First-principles data

scalar-relativistic PBE0 run on two-atom system of uncharged Na and Te in free space, lowest state found, classical two-body scattering using the repulsive portion of V(R), COM collision energy (remark: not checked against measurements; the basis may hold a barely bound electron too tightly) finished: momentum transfer cross-section σ_mt at a collision energy of 3000 eV = 0.514 Å²
scalar-relativistic LDA run on two-atom system of uncharged Si and Se in free space, lowest state found, classical two-body scattering using the repulsive portion of V(R), COM collision energy (remark: not checked against measurements) finished: momentum transfer cross-section σ_mt at a collision energy of 100 eV = 3.39 Å², momentum transfer cross-section σ_mt at a collision energy of 300 eV = 1.95 Å², momentum transfer cross-section σ_mt at a collision energy of 1000 eV = 0.985 Å², momentum transfer cross-section σ_mt at a collision energy of 3000 eV = 0.456 Å²
scalar-relativistic Hartree-Fock run on two-atom system of uncharged Na and In in free space, lowest state found, classical two-body scattering using the repulsive portion of V(R), COM collision energy (remark: not checked against measurements) finished: momentum transfer cross-section σ_mt at a collision energy of 100 eV = 3.62 Å², momentum transfer cross-section σ_mt at a collision energy of 300 eV = 2.16 Å², momentum transfer cross-section σ_mt at a collision energy of 1000 eV = 1.05 Å², momentum transfer cross-section σ_mt at a collision energy of 3000 eV = 0.497 Å²
scalar-relativistic PBE0 run on two-atom system of uncharged C and Si in free space, lowest state found, classical two-body scattering using the repulsive portion of V(R), COM collision energy (remark: not checked against measurements) finished: momentum transfer cross-section σ_mt at a collision energy of 100 eV = 1.80 Å², momentum transfer cross-section σ_mt at a collision energy of 300 eV = 0.897 Å², momentum transfer cross-section σ_mt at a collision energy of 1000 eV = 0.374 Å², momentum transfer cross-section σ_mt at a collision energy of 3000 eV = 0.135 Å²
scalar-relativistic r2SCAN run on two-atom system of uncharged Cu and Nb in free space, lowest state found, classical two-body scattering using the repulsive portion of V(R), COM collision energy (remark: not checked against measurements) finished: momentum transfer cross-section σ_mt at a collision energy of 100 eV = 3.84 Å², momentum transfer cross-section σ_mt at a collision energy of 300 eV = 2.43 Å², momentum transfer cross-section σ_mt at a collision energy of 1000 eV = 1.38 Å², momentum transfer cross-section σ_mt at a collision energy of 3000 eV = 0.742 Å²
scalar-relativistic CCSD(T) run on two-atom system of uncharged Sb and Ta in free space, lowest state found, classical two-body scattering using the repulsive portion of V(R), COM collision energy (remark: not checked against measurements) finished: momentum transfer cross-section σ_mt at a collision energy of 100 eV = 5.66 Å²
scalar-relativistic Hartree-Fock run on two-atom system of uncharged K and Rb in free space, lowest state found, classical two-body scattering using the repulsive portion of V(R), COM collision energy (remark: not checked against measurements) finished: momentum transfer cross-section σ_mt at a collision energy of 100 eV = 4.77 Å², momentum transfer cross-section σ_mt at a collision energy of 300 eV = 2.63 Å², momentum transfer cross-section σ_mt at a collision energy of 1000 eV = 1.23 Å², momentum transfer cross-section σ_mt at a collision energy of 3000 eV = 0.586 Å²
scalar-relativistic LDA run on two-atom system of uncharged Br and Ir in free space, lowest state found, classical two-body scattering using the repulsive portion of V(R), COM collision energy (remark: not checked against measurements) finished: momentum transfer cross-section σ_mt at a collision energy of 100 eV = 4.75 Å², momentum transfer cross-section σ_mt at a collision energy of 300 eV = 3.17 Å², momentum transfer cross-section σ_mt at a collision energy of 1000 eV = 1.81 Å², momentum transfer cross-section σ_mt at a collision energy of 3000 eV = 1.00 Å²